Calculated properties

According to DFT-r2SCAN, cubic TiCu3LiS4 [P-43m, cubic] has an electron effective mass m* of 1.70 m_e.